tetragonal Ru4CoAl5(110) surface (No. 123), film 8.3 angstroms in thickness by HSE06 => DOS near E_F (about ±0.2 eV) 0.538 states/eV per atom
cubic ScAuAgGa (No. 216) by r2SCAN => DOS near E_F (about ±0.2 eV) 0.350 states/eV per atom, average electron speed at the Fermi level 6.770 10⁵ m/s
SrYAu2Zn2 (P-3m1) by r2SCAN+SOC => DOS near E_F (about ±0.2 eV) 0.585 states/eV per atom
rhombohedral Sc3C(11-20) surface (No. 166), film 6.5 angstroms in thickness by r2SCAN+rVV10 => DOS near E_F (about ±0.2 eV) 0.947 states/eV per atom
tetragonal Mn2Fe5Al(100) surface (No. 139), film 3.9 angstroms in thickness by r2SCAN => DOS near E_F (about ±0.2 eV) 1.015 states/eV per atom, degree of spin polarisation around E_F -56.18 %, max. atomic spin moment m_s 3.704 μB
monoclinic Pt2AuZn6 (No. 12) by BEEF-vdW => DOS near E_F (about ±0.2 eV) 0.266 states/eV per atom
triclinic CuWO4 (P-1), (100) surface, 9.3 Å film by PBEsol (remark: not the ground state) => DOS near E_F (about ±0.2 eV) 0.408 states/eV per atom, degree of spin polarisation around E_F -3.10 %, max. atomic spin moment m_s 0.311 μB
ScGeSe3 (Cmc21) by HSEsol => DOS near E_F (about ±0.2 eV) 0.189 states/eV per atom
tetragonal Ca2Mg3Y(110) surface (No. 123), film 5.4 angstroms in thickness by HSE06 (remark: doubtful) => DOS near E_F (about ±0.2 eV) 0.730 states/eV per atom
hexagonal MgAg3Zn3(0001) surface (No. 176), film 9.0 angstroms in thickness by PBEsol => DOS near E_F (about ±0.2 eV) 0.403 states/eV per atom
hexagonal Ag3CuIn3(10-11) surface (No. 194), film 7.6 angstroms in thickness by rev-vdW-DF2 => DOS near E_F (about ±0.2 eV) 0.432 states/eV per atom
TiRh5Ga4 (P4/mmm), (110) surface, 4.2 Å film by HSE06 => DOS near E_F (about ±0.2 eV) 0.461 states/eV per atom
FeGe2, (100) film, about 9 Å thick by HSE06 => DOS near E_F (about ±0.2 eV) 0.397 states/eV per atom, degree of spin polarisation around E_F -7.46 %, max. atomic spin moment m_s 2.667 μB
monoclinic La2WMoC3(010) surface (No. 8), film 3.4 angstroms in thickness by rev-vdW-DF2 => DOS near E_F (about ±0.2 eV) 0.737 states/eV per atom
Ba2TaS2Se2 (I4/mmm) by v2-sregTM => DOS near E_F (about ±0.2 eV) 0.505 states/eV per atom
tetragonal Ti2FePt(110) surface (No. 123), film 4.0 angstroms in thickness by PBEsol => DOS near E_F (about ±0.2 eV) 0.875 states/eV per atom
tetragonal Mg4In3Ga(110) surface (No. 123), film 6.8 angstroms in thickness by HSE12 => DOS near E_F (about ±0.2 eV) 0.425 states/eV per atom
monoclinic Sr2Cu(010) surface (No. 12), film 6.4 angstroms in thickness by HSE06 (remark: doubtful) => DOS near E_F (about ±0.2 eV) 0.621 states/eV per atom
Sc3PdAl3Si2 (P-62m), (10-10) surface, 5.7 Å film by HSE06 => DOS near E_F (about ±0.2 eV) 0.294 states/eV per atom
tetragonal NiAlNO(101) surface (No. 129), film 9.4 angstroms in thickness by LDA => DOS near E_F (about ±0.2 eV) 0.282 states/eV per atom
orthorhombic Rh2ZnB(110) surface (No. 63), film 8.4 angstroms in thickness by HSE06 => DOS near E_F (about ±0.2 eV) 0.266 states/eV per atom
CaSc4Pd5 (P4/mmm) by vdW-DF3-opt2 => DOS near E_F (about ±0.2 eV) 0.585 states/eV per atom
tetragonal U2N2Te (No. 139) by SCAN+rVV10 => DOS near E_F (about ±0.2 eV) 1.105 states/eV per atom, degree of spin polarisation around E_F 99.99 %, max. atomic spin moment m_s 1.947 μB
tetragonal AgCu3(101) surface (No. 129), film 8.0 angstroms in thickness by vdW-DF3-opt2 => DOS near E_F (about ±0.2 eV) 0.332 states/eV per atom
hexagonal TiCu3(0001) surface (No. 194), film 8.3 angstroms in thickness by HSE06 => DOS near E_F (about ±0.2 eV) 0.719 states/eV per atom
VCo2Si3 (R3m) by r2SCAN => DOS near E_F (about ±0.2 eV) 0.409 states/eV per atom
CuPt-ordered InGaSb2 by LDA => DOS near E_F (about ±0.2 eV) 0.036 states/eV per atom
trigonal Fe5Si(10-10) surface (No. 164), film 13.6 angstroms in thickness by r2SCAN => DOS near E_F (about ±0.2 eV) 0.634 states/eV per atom, degree of spin polarisation around E_F -34.61 %, max. atomic spin moment m_s 2.847 μB
CaPd2GaGe (P4/nmm), (100) surface, 4.2 Å film by HSE06 => DOS near E_F (about ±0.2 eV) 0.415 states/eV per atom
hexagonal Sc2Co3Ga(10-10) surface (No. 194), film 8.6 angstroms in thickness by r2SCAN+rVV10 => DOS near E_F (about ±0.2 eV) 0.622 states/eV per atom, degree of spin polarisation around E_F -17.42 %, max. atomic spin moment m_s 1.869 μB
Sc4GaC2Sb (P-6m2), (11-20) surface, 5.0 Å film by vdW-DF3-opt2 => DOS near E_F (about ±0.2 eV) 0.402 states/eV per atom
tetragonal MgNbZn2(110) surface (No. 123), film 4.1 angstroms in thickness by HSE06 (remark: doubtful) => DOS near E_F (about ±0.2 eV) 0.391 states/eV per atom